First-principles data

crystal & symmetry & theory & remark & magnetic moment [μB/atom] \\
\hline
Na2NbSbO6 & P21/c, #14 & r²SCAN & - & 0.0 \\
barium tetrafluorostannate & P4/nmm, #129 & r²SCAN+rVV10 & - & 0.0 \\
NaRe2O6 & Fm-3m, #225 & r²SCAN & - & 0.0 \\
ThIrAs & P63/mmc, #194 & PBE & - & 0.0 \\
SrBi2O4 & R-3m & r²SCAN+rVV10 & - & 0.0 \\
RbInH4 & F-43m, #216 & r²SCAN & - & 0.0 \\
Hf2C & R-3m, #166 & r²SCAN & - & 0.0 \\
MgPdPt3In3 & R-3m, #166 & PBEsol & - & 0.0 \\
Ra2PtAu & Amm2, #38 & r²SCAN & - & 0.0 \\
Sr5Hg2Si & I4/mcm, #140 & r²SCAN & - & 0.2 \\
CsBi3O4I2 & Amm2 & HSE06 & - & 0.0 \\
Y2BiO2 & I4/mmm & r²SCAN+rVV10 & - & 0.0 \\
KNa(NO2)2 & Pmm2 & r²SCAN & - & 0.0 \\
CeIrN & P42/mmc, #131 & r²SCAN & the magnetic order is undecided & 0.3 \\
Ru2Rh & Cmcm & PBE & - & 0.0 \\
Ge(NH3)F2 & Cm, #8 & HSE06+D3 & - & 0.0 \\